DFT results

We ran LDA on Ga2PdPtZr2 (space group P-6m2) (remark: doubtful: it includes the strain energy of another functional's geometry) and found that its E_f is -0.9 eV/atom.